Computed values

fluorite-type Al2Au (111) (6.9 Å film) was studied in r2SCAN, where its workfunction equals 4.43 eV. tetragonal ordered Hf0.5Ti0.5N (110) (space group P4/mmm, #123) (4.3 Å film) was studied in r2SCAN, where its workfunction equals 2.67 eV. Within PBEsol, cubic Fe3Si (110) (space group Fm-3m, #225) (7.8 Å film) is found to have a workfunction of 4.91 eV. Within PBEsol, hexagonal PbHgTi4C2 (11-20) (space group P-6m2, #187) (7.8 Å film) is found to have a workfunction of 3.68 eV.